Calculated properties

With hybrid DFT (HSE06), we obtain for a Sn-site vacancy (V_Sn) in rutile tin(IV) oxide (space group #136) (charge -1, spin 1/2, about C1 symmetry, nucleus: Sn with 6 O at 2.01 to 2.39 Å, 2.39 Å from the atom with the most spin) (remark: the state is in doubt; the isotropic part lacks core polarization) a principal ¹¹⁹Sn hyperfine coupling constant of smallest magnitude of 110 MHz, an intermediate-magnitude principal component of the tin-119 hyperfine interaction of 113 MHz and a tin-119 hyperfine tensor eigenvalue with the largest absolute value of 115 MHz.